- baddeleyite-type HfO2(−111) with a Sn(100) overlayer: r2SCAN+rVV10 with HSE06 band edges barrier height Φ_Bn 1.82 eV
- rhombohedral Ni3S2(10-11)/rhombohedral Ca2PI(10-14) stack: r2SCAN+rVV10 with HSE06 band edges (remark: this method failed a lab check: a barrier's change between two metals on one substrate) barrier height Φ_Bn 1.53 eV, barrier height Φ_Bp 0.791 eV
- TiSi on an AlGaAs2(001) substrate: r2SCAN with HSE06 band edges (remark: this method failed a lab check: a barrier's change between two contacts on one III–V crystal; this method failed a lab check: a barrier's change between two nitrides or other such compounds on Si or Ge) barrier height Φ_Bn 0.702 eV, barrier height Φ_Bp 1.04 eV
- LaOCl(001) with a Ta(110) overlayer: r2SCAN+rVV10 with HSE06 band edges barrier height Φ_Bn 1.39 eV
- cubic Pb(110)/cubic NiO(100) stack: r2SCAN+rVV10 with HSE06 band edges (remark: this method failed a lab check: a barrier's change between two metals on one substrate) barrier height Φ_Bn 2.57 eV, barrier height Φ_Bp 2.06 eV
- P42/mnm CoGa3(111) on F-43m BN(111)B: r2SCAN+rVV10 with HSE06 band edges (remark: this method failed a lab check: a barrier's change between two metals on one substrate) barrier height Φ_Bn 4.17 eV, barrier height Φ_Bp 1.62 eV
- V(110) on LaScO3(010) (orthorhombic perovskite structure): r2SCAN+rVV10 with HSE06 band edges barrier height Φ_Bn 1.94 eV
- I4/mmm In(101) on R-3m CuFeO2(01-12): r2SCAN+rVV10 with HSE06 band edges (remark: this method failed a lab check: a barrier's change between two metals on one substrate) barrier height Φ_Bn 0.704 eV, barrier height Φ_Bp 1.01 eV
- Fm-3m Yb(111) on Pnma YF3(101): r2SCAN+rVV10 with HSE06 band edges (remark: this method failed a lab check: a barrier's change between two metals on one substrate) barrier height Φ_Bn 1.99 eV, barrier height Φ_Bp 8.32 eV
- Fm-3m TiN(100) on Amm2 La4O4Se3(100): r2SCAN+rVV10 with HSE06 band edges (remark: this method failed a lab check: a barrier's change between two metals on one substrate) barrier height Φ_Bn 0.693 eV, barrier height Φ_Bp 1.54 eV
- C2/m Nb2Se(001) on P-3m1 BaMg2P2(10-11): r2SCAN+rVV10 with HSE06 band edges (remark: this method failed a lab check: a barrier's change between two metals on one substrate) barrier height Φ_Bn 0.791 eV, barrier height Φ_Bp 0.965 eV
- cubic Au(100)/rhombohedral AgScO2(01-12) stack, lattice match 3: r2SCAN+rVV10 with HSE06 band edges (remark: this method failed a lab check: a barrier's change between two metals on one substrate) barrier height Φ_Bn 1.81 eV, barrier height Φ_Bp 1.71 eV
- Cr3Si on an InGaAs2(001) substrate: r2SCAN with HSE06 band edges (remark: this method failed a lab check: a barrier's change between two contacts on one III–V crystal; this method failed a lab check: a barrier's change between two nitrides or other such compounds on Si or Ge) barrier height Φ_Bn -0.0401 eV, barrier height Φ_Bp 0.559 eV
- cubic TiN(100)/tetragonal Pr2O2Te(103) stack: r2SCAN+rVV10 with HSE06 band edges (remark: this method failed a lab check: a barrier's change between two metals on one substrate; 4f levels left out) barrier height Φ_Bn 0.694 eV, barrier height Φ_Bp 1.55 eV
- Pd on a Ge(111) substrate: r2SCAN with HSE06 band edges barrier height Φ_Bn 0.596 eV, barrier height Φ_Bp 0.0564 eV [measured: Pd on Ge: Schottky barrier for electrons 0.463 eV (single crystal, (111) face, 298 K, mean of many contacts, n-type Sb-doped 2.5e15 cm-3, C-V)]
- cubic Rh(111)/trigonal AgScSe2(10-12) stack: r2SCAN+rVV10 with HSE06 band edges (remark: this method failed a lab check: a barrier's change between two metals on one substrate) barrier height Φ_Bn 0.542 eV, barrier height Φ_Bp 0.809 eV